At the r²SCAN+rVV10 level, CdBiAs [P3m1] shows a theoretical density of 8.48 g/cm3, an energy above the lowest-energy combination of other phases of 148 meV per atom, a cohesive energy of the solid of 2.26 eV/atom and a DOS at E_F of 0.39 per eV per atom.

According to r2SCAN, AgAlCr4Se8 [F-43m] has a theoretical density of 5.38 g/cm3, an energy above the lowest-energy combination of other phases of -15 meV per atom and a cohesive energy of the solid of 3.72 eV/atom.

According to r²SCAN+rVV10, Ba12In3O4 [Im-3] has a theoretical density of 5.19 g/cm3, an energy above the lowest-energy combination of other phases of 20 meV per atom, a cohesive energy of the solid of 3.84 eV/atom and a DOS at E_F of 0.55 per eV per atom.

According to r2SCAN, Zr4CO [Pnc2] has a theoretical density of 6.61 g/cm3, an energy above the lowest-energy combination of other phases of 70 meV per atom, a cohesive energy of the solid of 6.84 eV/atom and a DOS at E_F of 0.66 per eV per atom.

According to r2SCAN, Cr5Al8 [R3m] has a theoretical density of 4.08 g/cm3, an energy above the lowest-energy combination of other phases of 164 meV per atom, a cohesive energy of the solid of 3.60 eV/atom and a DOS at E_F of 0.28 per eV per atom. In the lab, it shows a density of 4.261 g/cm³ (X-ray).

According to r2SCAN, α-Mg3Bi2 [P-3m1] has a theoretical density of 5.84 g/cm3, an energy above the lowest-energy combination of other phases of 7 meV per atom and a cohesive energy of the solid of 2.26 eV/atom. Experimentally, Mg3Bi2 (P-3m1) has a density of 5.94 g/cm³ (hexagonal).

At the r2SCAN level, Fe7PdSe16 [R-3] shows a theoretical density of 7.38 g/cm3, an energy above the lowest-energy combination of other phases of 72 meV per atom and a cohesive energy of the solid of 3.47 eV/atom.

At the r²SCAN+rVV10 level, SiTe (silicon monotelluride) [Cmc2_1] shows a theoretical density of 4.50 g/cm3, an energy above the lowest-energy combination of other phases of 59 meV per atom and a cohesive energy of the solid of 3.67 eV/atom.

According to r2SCAN, ReNi2 [Immm] has a theoretical density of 14.28 g/cm3, an energy above the lowest-energy combination of other phases of 61 meV per atom, a cohesive energy of the solid of 5.61 eV/atom and a DOS at E_F of 0.42 per eV per atom.

According to r²SCAN0, Y16Al15CrO48 [P-1] has a theoretical density of 5.46 g/cm3 and an energy above the lowest-energy combination of other phases of 1 meV per atom.

According to r2SCAN, La3ZnAlS7 [P63] has a theoretical density of 4.35 g/cm3, an energy above the lowest-energy combination of other phases of 7 meV per atom and a cohesive energy of the solid of 5.15 eV/atom.

At the r2SCAN level, Sr3Ga4O9 [P-1] shows a theoretical density of 4.70 g/cm3, an energy above the lowest-energy combination of other phases of -9 meV per atom and a cohesive energy of the solid of 5.19 eV/atom.

At the r2SCAN level, bilayer Ruddlesden–Popper La327 [Cmcm] shows a theoretical density of 7.12 g/cm3 and an energy above the lowest-energy combination of other phases of -3 meV per atom.

According to r2SCAN, Pr2GeS [R-3m] has a theoretical density of 5.93 g/cm3, an energy above the lowest-energy combination of other phases of 29 meV per atom and a DOS at E_F of 0.20 per eV per atom.

At the r²SCAN+rVV10 level, ZnBe2Se3 [Cc] shows a theoretical density of 4.72 g/cm3, an energy above the lowest-energy combination of other phases of 12 meV per atom and a cohesive energy of the solid of 3.81 eV/atom.

At the r²SCAN+rVV10 level, Co2ReTe4 [C2/m] shows a theoretical density of 8.39 g/cm3, an energy above the lowest-energy combination of other phases of 248 meV per atom, a cohesive energy of the solid of 3.92 eV/atom and a DOS at E_F of 0.43 per eV per atom.

According to r2SCAN, Ag6InSb [Pmm2] has a theoretical density of 9.71 g/cm3, an energy above the lowest-energy combination of other phases of 59 meV per atom, a cohesive energy of the solid of 2.77 eV/atom and a DOS at E_F of 0.27 per eV per atom.

At the r2SCAN level, Zr15SiO32 [P1] shows a theoretical density of 5.65 g/cm3, an energy above the lowest-energy combination of other phases of 51 meV per atom and a cohesive energy of the solid of 7.42 eV/atom.

According to r2SCAN, TaRu2 [Pnma] has a theoretical density of 14.11 g/cm3, an energy above the lowest-energy combination of other phases of 41 meV per atom, a cohesive energy of the solid of 7.17 eV/atom and a DOS at E_F of 0.62 per eV per atom.

According to r2SCAN, Ba2Zn(PO4)2 [P2_1/c] has a theoretical density of 4.60 g/cm3, an energy above the lowest-energy combination of other phases of 15 meV per atom and a cohesive energy of the solid of 5.49 eV/atom.

At the r²SCAN+U+rVV10 level, β-Mn2V2O7 [C2/m] shows a theoretical density of 3.90 g/cm3 and an energy above the lowest-energy combination of other phases of -5 meV per atom. When Mn2V2O7 (C2/m) is measured, the density is 3.8 g/cm³ (thortveitite type, X-ray).

According to r2SCAN, Zr4Rh2N [Fd-3m] has a theoretical density of 8.16 g/cm3, an energy above the lowest-energy combination of other phases of -4 meV per atom, a cohesive energy of the solid of 6.60 eV/atom and a DOS at E_F of 0.88 per eV per atom.

According to r²SCAN+rVV10, AgCuAl2Te4 [I-4] has a theoretical density of 5.34 g/cm3, an energy above the lowest-energy combination of other phases of 6 meV per atom and a cohesive energy of the solid of 3.48 eV/atom.

According to r2SCAN, ordered In2Se0.5S2.5 [Pmmn] has a theoretical density of 4.69 g/cm3, an energy above the lowest-energy combination of other phases of 69 meV per atom and a cohesive energy of the solid of 3.37 eV/atom.